DFT results

Q: What does DD-PBE0 on HSE06 geometries give for Lu on the Hf site next to La on the Hf site in monoclinic hafnia (P2_1/c, No. 14) (charge -1, spin 1/2, about C1 symmetry, nucleus: Hf with 7 O at 2.04 to 2.22 Å, 3.03 Å from the atom with the most spin) (remark: this charge is never the stable one; the isotropic part lacks core polarization)?
A: The ¹⁷⁷Hf Fermi contact hyperfine interaction is -6.60 MHz and the ¹⁷⁷Hf dipolar HFC A_dip (A∥ = A_iso + 2A_dip) is -0.33 MHz.